First-principles data

Q: What does DFT-PBEsol give for P substituting for C in Mn4C [Pm-3m] (1 in 7) (remark: doubtful)?
A: The density of states N(E) averaged over approximately EF ± 0.4 eV is 0.906 states/eV per atom, the spin polarization near the Fermi level is 40.51 %, the total spin magnetic moment of the cell is 1.409 Bohr magnetons and the largest local spin magnetic moment μ_spin is 3.333 Bohr magnetons.

Task: estimate the DFT (LDA) result for a (11-20)-oriented surface of Zr4AlC2Sb [P-6m2, no. 187] (6.7 Å film) (remark: doubtful: it includes the strain energy of another functional's geometry).
Answer: specific surface energy 2.05 J/m²

Task: estimate the MS-B86bl result for the (101) surface of VMo2B2 [P4/mbm] (9.6 Å film).
Answer: electron work function 3.73 eV

Task: estimate the DFT (LDA) result for a neutral S monovacancy (site 6 of 8) in ordered Hf0.5Zr0.25Ti0.25S2 [P3m1, no. 156] (36-atom cell) (remark: doubtful: the moment doesn't fit the electron count, so bands are partly filled on this k-mesh).
Answer: total spin magnetic moment of the cell 1.817 Bohr magnetons and largest local spin magnetic moment μ_spin 0.487 Bohr magnetons